Calculations on AlAsGaN (R3m) with r²SCAN yield a density of states within about 0.4 eV of the Fermi energy of 0.104 states/eV per atom.
Calculations on substitutional nitrogen on the oxygen site in rutile-type tungsten dioxide (12.5% N substitution) with GGA-PBE yield a density of states within about 0.4 eV of the Fermi energy of 0.343 states/eV per atom.
Calculations on Au<sub>2</sub>Fe<sub>3</sub>Ni<sub>3</sub> (P2/m) with LDA yield a density of states within about 0.4 eV of the Fermi energy of 0.981 states/eV per atom, a spin polarization around the Fermi energy of -53.52 % and a largest local spin magnetic moment μ<sub>spin</sub> of 2.640 μB.
With GGA-PBEsol, we obtain for Si<sub>2</sub>Tc<sub>2</sub>Th (I4/mmm) (+1.6% biaxial strain in the (001) plane, indexed on the ordered cell) a density of states within about 0.4 eV of the Fermi energy of 0.860 states/eV per atom.
Calculations on substitutional sulfur on the selenium site (next to 6 W) in BSeTiW (P-6m2) (1/8 substitution) with GGA-PBEsol yield a density of states within about 0.4 eV of the Fermi energy of 0.398 states/eV per atom.
With optB88-vdW, we obtain for Ge<sub>3</sub>Hf<sub>5</sub> (P6<sub>3</sub>/mcm) a density of states within about 0.4 eV of the Fermi energy of 0.525 states/eV per atom.
Calculations on substitutional hafnium on the niobium site (14-fold site) in Mo<sub>4</sub>Nb<sub>2</sub>Ti (Cm) (1/8 substitution) with GGA-PBEsol yield a density of states within about 0.4 eV of the Fermi energy of 0.846 states/eV per atom.
Calculations on a neutral tin monovacancy in BrInPSn (R3m) (periodic cell with 28 atoms) with GGA-PBEsol yield a density of states within about 0.4 eV of the Fermi energy of 0.353 states/eV per atom.